## zinc-blende SiGe (F-43m), Cr(Si) defect, an ordered alloy, charge -1, spin 3/2, about C3v symmetry, nucleus: Cr with 4 Ge at 2.45 to 2.46 Å, part of the defect and with the most spin
r²SCAN on HSE06 geometries results
remark: not checked against measurements; may be spin-contaminated
⁵³Cr quadrupolar coupling constant C_Q: 30.7 MHz

## diamond-cubic Ge (Fd-3m), Cr on Ge's site, at the measured lattice, charge -1, spin 3/2, about C3v symmetry, nucleus: Cr with 4 Ge at 2.45 to 2.46 Å, part of the defect and with the most spin
PBEsol on HSE06 geometries results
remark: not checked against measurements; may be spin-contaminated; sensitive to the k-mesh; rough, as it's sensitive to the k-mesh
⁵³Cr quadrupolar coupling constant C_Q: 19.5 MHz

## bixbyite indium sesquioxide (Ia-3), Cr(In) defect, charge +2, spin 1/2, on the In site with 6 O at a mean 2.19 Å, about C2 symmetry, nucleus: Cr with 6 O at 1.73 to 2.24 Å, part of the defect and with the most spin
r²SCAN on HSE06 geometries results
remark: not checked against measurements
⁵³Cr quadrupolar coupling constant C_Q: -10.3 MHz

## gallium(III) phosphide (GaP), Cr(Ga) defect, charge -2, spin 5/2, about Td symmetry, nucleus: Cr with 4 P at 2.40 Å, part of the defect and with the most spin
DD-PBE0 on HSE06 geometries results
remark: not checked against measurements
⁵³Cr quadrupolar coupling constant C_Q: 0.00 MHz